| formula | space group | theory | distance to the next valence band [eV] |
|---|---|---|---|
| monoclinic RaSr(O₂)₂ | C2/m | DFT (r2SCAN) | 0.43 |